reactant complex of the gas-phase abstraction Rh(MeCp)(chd) + CH3 → Rh(cyclo[C(CH2)CHCHCHCH])(chd) + CH4, doublet; chd: 1,3-cyclohexadiene / ωB97M-V//ωB97X-D3(BJ) (remark: not checked against measurements) / enthalpy at 298 K relative to the separated reactants -2.3 kJ/mol
the reaction Al(CH3CH(CH2)CH3)3Cl* → Al(CH3CH(CH2)CH3)3* + Cl* on Al/Ir-terminated IrAl(110) / optB88-vdW//rev-vdW-DF2 (remark: the same calculation in rev-vdW-DF2 missed its lab check; a bond is so stretched that an adsorbate may be little more than its pieces; the saddle has no imaginary mode on a rigid slab; the barrier may be too low, as DFT didn't follow the whole path) / activation barrier from the adsorbed reactant 0.53 eV
transition state of the gas-phase ligand exchange Mo(N(CH3)2)4 + SiH2I2 → Mo(N(CH3)2)3I + SiH2IN(CH3)2, singlet pathway, elementary step 2 of 2 / ωB97X-D3(BJ) / Mo-N distance (bond that the reaction breaks) 2.21 Å / Mo-N Mayer bond order (bond that the reaction breaks) 0.46 / Si-I distance (bond that the reaction breaks) 2.65 Å / Si-I Mayer bond order (bond that the reaction breaks) 0.68 / Mo-I distance (bond that the reaction forms) 2.86 Å / Mo-I Mayer bond order (bond that the reaction forms) 0.54
zinc-blende CdTe, Ge(Cd) defect, global-minimum configuration found for each charge state / DFT-HSE06 (remark: not checked against measurements) / change in formation energy at a hydrostatic volume change of -1.5% (charge +2, Fermi level at the valence band top) 20 meV / change in formation energy at a hydrostatic volume change of +1.5% (charge +2, Fermi level at the valence band top) -22 meV / change in formation energy at -2% biaxial strain in the (001) plane (charge +2, Fermi level at the valence band top) 127 meV / change in formation energy at +2% biaxial strain in the (001) plane (charge +2, Fermi level at the valence band top) 159 meV / change in formation energy at -1% strain under uniaxial stress along [110] (charge +2, Fermi level at the valence band top) 84 meV / change in formation energy at +1% strain under uniaxial stress along [110] (charge +2, Fermi level at the valence band top) 42 meV
intergranular diffusion of O along the Σ5 (001) twist grain boundary of fcc Cu / DFT-PBEsol (remark: the same calculation in r2SCAN missed its lab check) / migration barrier of the interstitial O (along [310]) 0.26 eV / migration barrier of the interstitial O (along [-130]) 0.25 eV
amorphous oxide with a metal composition of In:Ga:Zn = 2:1:2, O atom (bonded to 3 In; 3.52 Å from the defect) at an O vacancy (charge 0; the missing O was bonded to 2 In and 1 Ga; nearest metals In at 1.5 Å, In at 2.0 Å, Ga at 2.1 Å, Ga at 3.2 Å and Zn at 3.4 Å) / DFT-r2SCAN (remark: not checked against measurements; a learned potential made the glass; with the core hole its sign may differ) / initial-state O 1s binding-energy shift (relative to its element's mean in the defect-free film) -0.38 eV / initial-state O 1s binding-energy shift (relative to the same atom without the defect) -0.06 eV
amorphous HfSiO4 with one added Ag atom, midgap Fermi level / DD-PBE0 on r2SCAN geometries (remark: not checked against measurements; a learned potential made the glass) / most stable charge state 1 e
pristine Ge(100) in the p(2×2) asymmetric-dimer structure, band of the rock of CH3 bonded to C (mixed with the skeletal bend at N bonded to two C and Hf; skeletal bend at Hf bonded to two Ge and three N; the 3rd highest in wavenumber of 3 such; one mode per cell) at the reacting site after the step Hf(NEtMe)4 → Hf(NEtMe)3* + NEtMe*, cell area 1.3 nm² / DFT-PBEsol (remark: not checked against measurements; another conformer than in r2SCAN+rVV10; the product may have lower forms) / infrared intensity (per cell, field normal to the surface) 4.5 km/mol
bare CoSi2(111), ending in a Si-Co-Si trilayer, ordered monolayer of the thiol C8H18S (R-SH → RS* + ½ H2, R = octyl) / BEEF-vdW on rev-vdW-DF2 geometries (remark: this kind of calculation missed its lab check) / packing density with the lowest energy per molecule (out of 3.28, 4.1 and 5.47) 3.28 molecules/nm²
bare cubic TaN(100), distorted, C atom (bonded to H, 2 C and Mg, and to Ta of the surface; C-C 1.42 to 1.43 Å, C-Mg 2.38 Å, C-surface Ta 2.81 Å) of intact adsorbed MgCp2, coverage 0.65 per nm² / RPBE ΔSCF on r2SCAN+rVV10 geometries (remark: its lab check passed, but had no case like this; the thin slab distorts; the surface is metastable, as it has a lower form; partly dissociated, with a bond stretched by over 18%; the slab is probably too thin, so it may be 0.4 eV off) / core-level C 1s binding energy (from the Fermi level, calibrated to one measured line) 285.05 eV
InP(110) + 12.2 Br/nm² (adsorbed on the bare surface), reaction 1/2 Br2(g) → Br(surface), 1.47 nm² surface cell / r2SCAN+rVV10 (remark: this method missed its lab check on metals; a rebuilt layer, which a real surface needn't reach) / mean reaction energy (from zero up to this coverage) -1.43 eV / mean reaction energy (from 10.9 per nm² up to this coverage) -1.34 eV
planar-constrained hexagonal h-AlN with 4.17% of the cations replaced by Sr and 4.17% by Ti, no applied stress, one SQS realization with cell contents Al44Sr2Ti2N48 / r2SCAN+rVV10 (remark: not checked against measurements) / lattice constant a 3.335 Å / lattice constant c 4.215 Å
hydrogen interstitial defect in a-Ga-Zn-O, Ga/Zn = 5/1, 174-atom supercell, sample 4 / r2SCAN + transition-state theory (remark: a learned potential made the glass; the activation energy is too high, to judge by measurements) / log10 of the diffusivity's Arrhenius prefactor in cm²/s (charge +1, 100 to 400 °C) -1.0
amorphous oxide with a metal composition of In:Ga:Zn = 5:1:3, In atom (bonded to 5 O; to 6 O without the defect; 2.74 Å from the defect) at an O vacancy (charge +2; the missing O was bonded to 2 In and 2 Zn; nearest metals Zn at 2.4 Å, In at 2.6 Å, Zn at 2.6 Å, In at 2.7 Å and In at 3.3 Å) / HSE06 on r2SCAN geometries (remark: such values missed their lab check, which had only other elements; a learned potential made the glass; includes a lasting rearrangement of the glass) / quadrupole coupling C_Q of ¹¹⁵In -326 MHz
amorphous oxide with a metal composition of In:Ga:Zn = 4:2:3, O atom (bonded to 3 Ga; to 3 Ga and 1 Zn without the defect; 3.80 Å from the defect) at interstitial H (charge -1; as a hydroxyl; nearest metals Zn at 2.4 Å, In at 2.7 Å, In at 2.8 Å, In at 2.8 Å and Ga at 3.4 Å) / DFT-r2SCAN (remark: not checked against measurements; a learned potential made the glass; it may ionize in a larger cell; metals trap two of the electrons, and in HSE06 such forms are almost never as stable as charge +1; includes a lasting rearrangement of the glass; without the cell's charged background, about 0.2 eV higher per unit of positive charge; with the core hole its sign may differ) / initial-state O 1s binding-energy shift (relative to its element's mean in the defect-free film) 0.59 eV / initial-state O 1s binding-energy shift (relative to the same atom without the defect) 0.36 eV
low-density a-InGaZnO4 model with ρ = 5.53 g·cm⁻³, Ga atom (bonded to 4 O; 3.66 Å from the defect) (the higher in coupling of 2 such) at an O vacancy with one H 4.3 Å away (charge +1; as H on metal; the missing O was bonded to 3 Ga and 1 Zn; the metals nearest to the vacant site are Ga at 2.1 Å, Zn at 2.2 Å, Ga at 2.4 Å, Ga at 2.5 Å and Ga at 3.1 Å) / LAK on r2SCAN geometries (remark: such values missed their lab check; a learned potential made the glass; the structure isn't a minimum in HSE06) / quadrupole coupling C_Q of ⁷¹Ga -17.0 MHz
zinc blende GaN with Li on 12.5% of the cation sites and P on 12.5% of the cation sites, stress-free, one quasi-random Ga36Li6P6N48 cell / HSE06 on r2SCAN+rVV10 geometries (remark: not checked against measurements) / energy relative to the wurtzite phase -78.1 meV per formula unit
Si–O scission in Si(OH)3-OH by HF2⁻(aq), 2 additional explicit H₂O, etchant at 1 mol L⁻¹, associative reaction path / DLPNO-CCSD(T)/CBS//B3LYP-D4 plus ωB97M-V/SMD solvation (remark: this method missed its lab check) / Gibbs energy of the reactant complex relative to the separated reactants (25 °C) 4.0 kJ/mol / Gibbs energy of the first transition state relative to the separated reactants (Si-F forms, 25 °C) 43.1 kJ/mol / Gibbs energy of the intermediate relative to the separated reactants (adduct, 25 °C) 24.2 kJ/mol / Gibbs energy of the second transition state relative to the separated reactants (Si-O breaks and H transfer, 25 °C) 42.6 kJ/mol / Gibbs energy of the product complex relative to the separated reactants (25 °C) -6.8 kJ/mol
LaF3(0001) slab, ligand transfer F* + Zn(CH3)2 → CH3* + ZnF(CH3), which hands CH3 to a top La atom (originally bonded to 9 F), 1.33 nm² surface cell / HSE06-D3(BJ)//r2SCAN+rVV10 (remark: not checked against measurements; the ligand ends on another atom) / reaction energy (from the separated reactants to the separated products) 1.81 eV / desorption energy of the gaseous product 0.95 eV
amorphous oxide with a metal composition of In:Ga:Zn = 3:2:1, O atom (bonded to 3 In and 2 Zn; 3.55 Å from the defect) at interstitial H (charge +1; as a hydroxyl; nearest metals In at 2.3 Å, In at 2.5 Å, In at 2.6 Å, Zn at 2.7 Å and In at 2.8 Å) / DFT-r2SCAN (remark: not checked against measurements; a learned potential made the glass; without the cell's charged background, about 0.2 eV higher per unit of positive charge; with the core hole its sign may differ) / initial-state O 1s binding-energy shift (relative to its element's mean in the defect-free film) 0.09 eV / initial-state O 1s binding-energy shift (relative to the same atom without the defect) 0.20 eV
monoclinic Ga2O3, S(O)-V(Ga) complex, Ga site: 4-fold O coordination, mean distance 1.84 Å, O site: 3-fold Ga coordination, mean distance 1.87 Å, net moment 1 μB (q = 0) and 0 μB (q = -1) / r2SCAN + one-dimensional multiphonon theory with HSE06 coupling (remark: the same atoms are lower as another defect; the host also self-traps holes; other routes probably dominate; such values missed their lab check badly, and real capture can be far faster) / direct multiphonon capture cross-section at 300 K (hole capture at charge -1) 1.4e-17 cm²
reaction Rh(EtCp)(chd)* + O* → Rh(cyclo[CH2CHCHCHCHCH])(EtCp)* + OH* on Rh(111) precovered with 7.6 O per nm², 1.57 nm² cell, chd: 1,3-cyclohexadiene / RPBE//rev-vdW-DF2 (remark: the layer rearranges into a lower form than its reference; includes a transfer of charge that depends on the cell, and is probably overstated; the layer has a lower arrangement that the search missed; the search may have missed a lower arrangement of the layer) / activation barrier from the separately adsorbed reactants 0.78 eV
α-AlF3(01-12) at its sixfold site, reaction Al* + 3 F* + 2 PEt3(g) → Al vacancy + AlF3(PEt3)2(g) at a top Al atom (originally bonded to 6 F), 1.92 nm² cell / rev-vdW-DF2//r2SCAN+rVV10 (remark: not checked against measurements) / overall reaction energy per atom removed 2.63 eV
the aqueous oxidation of the Ge-H bond of Ge(GeH3)3-H (a cluster model of germanium) by H2O2 with NH3, 3 further explicit waters, etchant at 1 mol/L, its parts already together, one-step oxidation / B3LYP-D4/C-PCM (remark: this method missed its lab check; ωB97M-V's barriers for Ge and SiGe are far above those from measured etch rates) / Gibbs energy rise at 25 °C (between the two points that set ωB97M-V's barrier) 117.0 kJ/mol